1. Mg2BiN3 (Cmc21): r2SCAN+D3(BJ) (remark: doubtful) low-frequency dielectric constant 10.9
2. CsCl-type LiPd (Pm-3m, No. 221), +3% biaxial strain parallel to (111): PET-MAD-S 1.6 (machine-learned potential) (remark: without LO-TO splitting) highest Γ-point phonon frequency 401 1/cm